| Crystal | Symmetry | Method | Remark | E_f [eV atom⁻¹] | observed |
|---|---|---|---|---|---|
| Hf2N2S | I4/mmm | PBEsol | - | -1.62 | - |
| Zn2PtBaGe | I4mm | r2SCAN | - | -0.59 | - |
| PbZn2SiSbP3 | P1 | PBEsol | - | -0.05 | - |
| LaScZn2 | P4/mmm | r²SCAN+SOC | - | -0.35 | - |
| Cr4NbHf | F-43m | PBEsol | - | -0.09 | - |
| Al2ZnAu3 | P4/mmm | MACE-MPA-0 (machine-learned potential) | - | -0.26 | - |
| Cs2Au2Se3S | Amm2 | optB88-vdW | doubtful: it includes the strain energy of another functional's geometry | -0.66 | - |
| Zn3BeS4 | P3m1 | PET-OMAD-S+D3(BJ) (machine-learned potential) | - | -0.91 | - |
| TeO2 | Aea2 | SCAN+rVV10 | - | -0.89 | TeO2 (P41212): formation enthalpy -322.6 kJ/mol (298 K) |
| AgYS2 | P2/m | r²SCAN+D3(BJ) | - | -1.63 | - |
| In2ZnSc | P4/mmm | PBEsol | - | -0.36 | - |
| CdHgSe2 | R3m | rVV10 | - | -0.13 | - |
| CuCdSr4P2As2 | Pm | HSE06 | - | -0.88 | - |
| VSi | Pnma | r2SCAN | - | -0.42 | - |
| MgTi3C | Pm-3m | r2SCAN | - | -0.42 | - |
| AlY2 | I4/mcm | optB86b-vdW | doubtful: it includes the strain energy of another functional's geometry | -0.24 | - |
| ordered Mg0.4Zn0.6O | R-3m | vdW-DF2 | doubtful: it includes the strain energy of another functional's geometry | -2.12 | - |
| BaSr7Sn16 | Pm | PBEsol | - | -0.55 | - |
| Al3WTi2 | R-3m | r²SCAN+SOC | - | -0.28 | - |
| Ga2AgCuS2Se2 | P1 | r2SCAN | - | -0.61 | - |
| MoHf2C3 | P-3m1 | r2SCAN | - | -0.77 | - |
| Ag2CaGe2 | I4/mmm | TM | - | -0.32 | - |
| Ti3Ge | Pm-3m | RPA@r²SCAN | - | -0.39 | - |
| IrNiRu | I4mm | HSE06 | doubtful: it includes the strain energy of another functional's geometry | 0.14 | - |